DFT results

Formula & Symmetry & Case & Theory & Remark & Result & experiment \\
\hline
AgCo₂O₄ & P2/m & - & r²SCAN & - & volume 12 Å³ per atom & - \\
LaCuS₂ & P2₁/c & (102)-oriented surface & r²SCAN & - & surface energy 0.5 J/m² & - \\
CaCeHfPN₅ & Fmmm & (101)-oriented surface & r²SCAN & - & surface energy 1.4 J/m² & - \\
(CO2)(TeF6) & P2/m & - & r²SCAN & - & electronic permittivity by r2SCAN 2.00 & - \\
Cu₂₉Se₁₆ & P-1 & - & r²SCAN & - & calculated band gap 0.0 eV & - \\
IrSbS & Pca2₁ & - & r²SCAN & - & density 10.25 g/cm³; energy above competing phases -107 meV/atom; cohesive energy 4.77 eV/atom & IrSbS (pyrite type, P213): density 10.45 g/cm³ (298 K, ordered, X-ray density) \\
AlB2-type YB2 & P6/mmm & - & r²SCAN & - & shear modulus 158 GPa; Young's modulus 360 GPa & - \\
La7Sb6 & R3 & no spin & r²SCAN & - & density 6.19 g/cm³; cohesive energy 4.60 eV/atom; states at Fermi level 0.857 per eV per atom & - \\
ScAl₆BC₆ & R-3m & - & r²SCAN & - & density 3.00 g/cm³; energy above competing phases 6 meV/atom; cohesive energy 5.88 eV/atom & - \\
InGaAs₂ & Pca2₁ & - & r2SCAN+rVV10 & - & shear modulus 37 GPa; Young's modulus 93 GPa & - \\
Cd₂SbBr₂ & P2₁/c & - & r²SCAN & - & density 5.18 g/cm³; energy above competing phases 31 meV/atom; cohesive energy 2.12 eV/atom & - \\
BiZr₃N₂ & P6₃/mmc & (0001)-oriented surface & r²SCAN & - & work function 4.7 eV & - \\
Ca₄PBr₅ & C2/m & - & r2SCAN+rVV10 & - & bulk modulus 26 GPa & - \\
SrCa₃Y₂Hf₈Zn₃Te₆ & I4/mmm & - & GGA-PBEsol & - & shear modulus 30 GPa; Young's modulus 78 GPa & - \\
orthorhombic PrScO₃ & - & (121)-oriented surface & r²SCAN & 4f levels left out & ionization energy 6.1 eV & - \\
K2PbSnBr2Cl4 & P21/c & - & G0W0 with spin-orbit coupling & - & calculated band gap 2.6 eV & - \\
Hf₈Tl₂Al₂N₅ & P-3m1 & - & GGA-PBEsol & - & shear modulus 91 GPa; Young's modulus 228 GPa & - \\
NaNbTe2 & P63/mmc & temperature: 300, doping: 20 & r²SCAN & - & complexity factor with 10²⁰ electrons per cm³ at 300 K 6.0; ratio of the best axis's peak power factor with electrons at 300 K to the worst axis's at that doping 1.8; complexity factor with 10²⁰ holes per cm³ at 300 K 2.9; ratio of the best axis's peak power factor with holes at 300 K to the worst axis's at that doping 2.9 & - \\
Ti₁₂GeW₂O₃₂ & C2 & (001)-oriented surface & band alignment in G0W0 (on r2SCAN's bands) & about 0.5 eV more on a face of like energy; a learned potential puts a cut that couldn't be used 0.15 J/m² lower & ionisation energy by G0W0 8.16 eV; electron affinity by G0W0 at the most stable face 4.22 eV & - \\
LiCu3AlSbO6 & P-6c2 & (11-20) surface & r²SCAN & - & surface energy 1.1 J/m² & - \\
BaSb₂(PO₄)₄ & R-3 & - & r2SCAN+rVV10 & - & formation energy -2.2 eV per atom & - \\
La₅CSb₃ & P6₃/mcm & (10-12)-oriented surface & r²SCAN & - & work function 2.6 eV & - \\
RuIrSn8 & C222 & - & r²SCAN & - & formation energy -0.1 eV per atom & - \\
Cs₂GaTaSe₄S & C2 & - & DD-r2SCANH with spin-orbit coupling & - & calculated band gap 1.3 eV & - \\
orthorhombic Sr₂Ge & Pnma & (010)-oriented surface & r²SCAN & - & adsorption energy of whole CH4 in r2SCAN -0.14 eV & - \\
AsTe & Fm-3m & - & r2SCAN+rVV10 & - & shear modulus 24 GPa; Young's modulus 65 GPa & - \\
CePt₈ & R32 & - & r²SCAN & - & calculated band gap 0.0 eV & - \\
hexagonal Ni₃Sn & - & (10-10)-oriented surface & RPBE & - & adsorption energy of C by RPBE 2.07 eV; adsorption energy of O by RPBE 0.81 eV; adsorption energy of C less that of O by RPBE 1.26 eV & - \\
InSe & Pnnm & - & HSE06 with spin-orbit coupling & - & calculated band gap 1.2 eV & InSe (phase not stated): band gap 1.2 eV (approximate) \\
Ta₃B₂C₂ & P-6m2 & - & GGA-PBEsol & - & volume 10 Å³ per atom & - \\
Sc₄InN₅ & R-3m & - & r²SCAN & - & formation energy -1.7 eV per atom & - \\
V₃Ni & Pm-3n & (111)-oriented surface & r²SCAN & - & surface energy 2.8 J/m² & - \\